First-principles data

PbI2/Sb2Te3 bilayer
functional: r2SCAN+rVV10 with HSE06 band edges
CBO (PbI2 relative to Sb2Te3): 0.116 eV

NiIr2Pt (space group Pmm2)
functional: r2SCAN with spin–orbit coupling
orbital moment of Ni for c-axis magnetisation: 0.011 μB
orbital moment of Pt for c-axis magnetisation: 0.023 μB
orbital moment of Ni for a-axis magnetisation: -0.006 μB
orbital moment of Pt for a-axis magnetisation: 0.022 μB

a-SiO1.22N0.52 on top of monolayer MoS2
functional: r2SCAN with hybrid band edges
remark: a learned potential made the glass; this method failed its lab check
conduction band offset (barrier for electrons): 3.136 eV
valence band offset (barrier for holes): 1.351 eV

NbCoIr (space group P6_3/mmc)
functional: r2SCAN with spin–orbit coupling
magnetic anisotropy constant K: 2.30 MJ/m³
magnetic anisotropy energy (MAE): 0.60 meV per magnetic atom

LaFeRhGe2 (space group I-4m2)
functional: r2SCAN with spin–orbit coupling
magnetic anisotropy constant K: 0.11 MJ/m³
magnetic anisotropy energy (MAE): 0.066 meV per magnetic atom

Ca3La (space group P4/nmm)
functional: r2SCAN meta-GGA
V_zz at the La nucleus: 1.04 ×10²¹ V/m²
La-site field-gradient asymmetry parameter: 0.43
La NQCC (absolute value): 5.16 MHz
frequency of the uppermost La NQR line: 1.09 MHz

kyanite (Al2SiO5), neutral silicon vacancy defect, Si-rich chemical potentials, position 2i, (x, y, z) = (0.21, 0.7, 0.07)
functional: r2SCAN meta-GGA
unrelaxed defect formation energy: 15.59 eV
ΔM_tot: 2 μB

gallium metaphosphate (GaP3O9) (space group P2_1/c), absolute temperature 600 K
functional: r2SCAN meta-GGA
a-axis lattice thermal conductivity: 1.6 W m⁻¹ K⁻¹
κ_L,b: 1.4 W m⁻¹ K⁻¹
lattice thermal conductivity κ_l in the c direction: 1.9 W m⁻¹ K⁻¹

Ca2VO4Cl (space group Pbcm), substitutional fluorine impurity at the oxygen site, 8e site (0.21, 0.57, 0.03)
functional: r2SCAN with HSE06 band edges
remark: further charges may be stable
classical barrier ΔE_b for non-radiative hole capture in the 0 charge state: 0.78 eV

Tl(10-10)/monolayer PbI2 junction
functional: r2SCAN+rVV10 with HSE06 band edges
remark: this method failed a lab check: a barrier's change between two contacts, against spectra
electron injection barrier: -0.509 eV

MgZrN2 (space group R-3m), substitutional oxygen impurity at the nitrogen site, at the chemical potential limit most favorable to the defect
functional: r2SCAN with HSE06 band edges
remark: further charges may be stable
formation energy at the VBM for charge state +1: -1.21 eV
formation energy at the VBM for charge state 0: 0.83 eV

Cu2CdGeTeSe3 (space group Cm), Co on Cu's site
functional: HSE06 hybrid DFT
E(1+/0) - E_VBM: 0.66 eV
E_CBM - E(1+/0): 0.14 eV

Sc2FeIr9 (space group P4/mmm)
functional: r2SCAN meta-GGA
Sc-site field-gradient asymmetry parameter: 0.42

ordered Sr0.75Ca0.25HfO3 (space group Pm), hole-type charge carriers
functional: HSE06 with spin–orbit coupling
(S²σ/τ)_max at T = 900 K: 42 ×10¹⁰ W/(m K² s)

BaAuAs (space group P6_3/mmc)
functional: r2SCAN with spin–orbit coupling
remark: The undoped crystal's own electrons and holes change the coefficient by 10 μV/K or more up to 10²⁰ per cm³ at 300 K, up to 10²⁰ at 600 K and up to 10²⁰ at 900 K, and the second set's often at heavier doping and lower temperature too. Those values, of which some even have their sign reversed, hang on the overlap, and on giving electrons and holes the same relaxation time. r2SCAN can close a real gap
thermoelectric power of the undoped crystal at 600 K: -8 μV K⁻¹

Fe2Rh (space group P-3m1)
functional: r2SCAN with spin–orbit coupling
orbital moment of Rh for c-axis magnetisation: 0.064 μB
orbital moment of Rh for a-axis magnetisation: 0.063 μB

La2MgIr2 (space group Immm)
functional: r2SCAN meta-GGA
V_zz at the Ir nucleus: -27.6 ×10²¹ V/m²
Ir-site field-gradient asymmetry parameter: 0.78
Ir NQCC (absolute value): 544 MHz
frequency of the uppermost Ir NQR line: 298 MHz

CuAs2O6 (space group C2/m)
functional: r2SCAN meta-GGA
single-axis rms displacement u_rms (Cu, 298 K): 0.078 Å
single-axis rms displacement u_rms (As, 298 K): 0.060 Å
single-axis rms displacement u_rms (O, 298 K): 0.072 Å

a-Sc0.8Si0.2O1.6 on top of 4H-SiC
functional: r2SCAN meta-GGA
remark: a learned potential made the glass
mass density of the insulator: 3.435 g/cm³
high-frequency dielectric constant of the insulator: 3.733

lithium niobite (LiNbO2) (space group R3m), oxygen vacancy defect, Wyckoff site 3a, x = 0, y = 0, z = 0.59
functional: r2SCAN with HSE06 band edges
E_CBM - E(0/1-): 0.66 eV
E_CBM - E(1-/2-): 0.17 eV

lithium manganate(V) (Li3MnO4) (space group Pmn2_1)
functional: r2SCAN with spin–orbit coupling
orbital moment of Mn for a-axis magnetisation: -0.021 μB
orbital moment μ_L of Mn for b-axis magnetisation: -0.021 μB

RbCuIrBr6 (space group C2)
functional: r2SCAN+rVV10
V_zz at the Ir nucleus: -3.77 ×10²¹ V/m²
Ir-site field-gradient asymmetry parameter: 0.22
Ir NQCC (absolute value): 74.3 MHz
frequency of the uppermost Ir NQR line: 37.5 MHz

calcium metaborate (CaB2O4) (space group Pbcn), absolute temperature 300 K
functional: r2SCAN meta-GGA
cutoff frequency for 50% of the phonon heat transport in 100 nm grains: 235 cm^-1

diiron carbide (Fe2C) (space group Pbcn)
functional: r2SCAN with spin–orbit coupling
orbital moment of Fe for c-axis magnetisation: 0.044 μB
orbital moment μ_L of Fe for b-axis magnetisation: 0.040 μB

Zr2Cr3Ir (space group Cmcm)
functional: r2SCAN with spin–orbit coupling
orbital moment of Zr for c-axis magnetisation: -0.017 μB
orbital moment of Ir for c-axis magnetisation: 0.005 μB
orbital moment μ_L of Zr for b-axis magnetisation: 0.002 μB
orbital moment μ_L of Ir for b-axis magnetisation: -0.020 μB

La2Ni3IrGe4 (space group P4mm)
functional: r2SCAN meta-GGA
V_zz at the Ir nucleus: -5.20 ×10²¹ V/m²
Ir-site field-gradient asymmetry parameter: 0.00
Ir NQCC (absolute value): 103 MHz
frequency of the uppermost Ir NQR line: 51.3 MHz

Rb2SnAs2 (space group Ibam)
functional: HSE06 with spin–orbit coupling
thermoelectric power of the undoped crystal parallel to the a axis at 900 K: -673 μV K⁻¹
undoped b-axis Seebeck coefficient at 900 K: -592 μV K⁻¹
undoped thermopower at 900 K with ∇T along c: -647 μV K⁻¹

EuPtIn4 (space group Cmcm)
functional: r2SCAN meta-GGA
V_zz at the Pt nucleus: 5.72 ×10²¹ V/m²
Pt-site field-gradient asymmetry parameter: 0.11

Cs2PSe5 (space group P-1)
functional: r2SCAN with spin–orbit coupling
Seebeck coeff. (intrinsic, 2nd most conductive direction, 900 K): -105 μV K⁻¹

CuZn2AlS4 (space group I-42m)
functional: GW (G0W0@r2SCAN)
theoretical band gap: 3.31 eV

Pd2AuAl3 (space group P4/mmm)
functional: r2SCAN meta-GGA
V_zz at the Au nucleus: -3.80 ×10²¹ V/m²
Au-site field-gradient asymmetry parameter: 0.00

Co3Ir2 (space group R-3m)
functional: r2SCAN meta-GGA
V_zz at the Ir nucleus: 5.10 ×10²¹ V/m²
Ir-site field-gradient asymmetry parameter: 0.00
Ir NQCC (absolute value): 101 MHz
frequency of the uppermost Ir NQR line: 50.3 MHz